## Ca5Ga6O14 (No. 36), Ga self-interstitial (Ga_i), in the growth that favours it most
r2SCAN with HSE06 band edges results
remark: further charges may be stable
formation energy with Fermi level in mid gap: 0.65 eV

## BaN2O2Si2 (No. 60), vanadium on the Si site, in the growth that favours it most
r2SCAN with HSE06 band edges results
formation energy with Fermi level in mid gap: 1.39 eV

## Ba2SrO3 (Immm), La on Ba's site, in the growth that favours it most
r2SCAN with HSE06 band edges results
remark: further charges may be stable
formation energy with Fermi level in mid gap: -1.51 eV

## KBePO4 (Pna21), Ga on Be's site, in the growth that favours it most
r2SCAN with HSE06 band edges results
formation energy with Fermi level in mid gap: 0.46 eV

## YAG (Y3Al5O12) (Ia-3d), Cr on Al's site, site 16a at 0 0 0, in the growth that favours it most
r2SCAN with HSE06 band edges results
formation energy with Fermi level in mid gap: 0.03 eV

## rocksalt BaO (No. 225), La on the Ba site (La_Ba), in the growth that favours it most
r2SCAN with HSE06 band edges results
remark: further charges may be stable
formation energy with Fermi level in mid gap: -1.55 eV

## inverse spinel Mg2O4Sn (No. 74), Sb on the Sn site (Sb_Sn), in the growth that favours it most
r2SCAN with HSE06 band edges results
remark: further charges may be stable
formation energy with Fermi level in mid gap: -0.64 eV

## Ba3F3N (No. 11), antisite N on the F sublattice (N_F), site 2e at 0.01 0.25 0.11, in equilibrium with the phases into which the crystal would decompose
r2SCAN with HSE06 band edges results
remark: further charges may be stable
formation energy with Fermi level in mid gap: 1.36 eV

## rutile HfO2 (P42/mnm), Al on Hf's site, in the growth that favours it most
r2SCAN with HSE06 band edges results
formation energy with Fermi level in mid gap: 0.50 eV

## rutile GeO2 (P42/mnm), interstitial Ge, in the growth that favours it most
r2SCAN with HSE06 band edges results
remark: further charges may be stable
formation energy with Fermi level in mid gap: 2.53 eV

## M-Nb2O5 (I4/mmm), O vacancy, site 16l at 0.07 0.21 0, in the growth that favours it most
r2SCAN with HSE06 band edges results
remark: further charges may be stable; By its imaginary polar vibration the perfect crystal would distort at 0 K, and these numbers are for the undistorted form
formation energy with Fermi level in mid gap: -1.02 eV

## CuGeLa3Se7 (No. 173), Gd on the La site (Gd_La), in the growth that favours it most
r2SCAN+rVV10 with HSE06 band edges results
formation energy with Fermi level in mid gap: 0.08 eV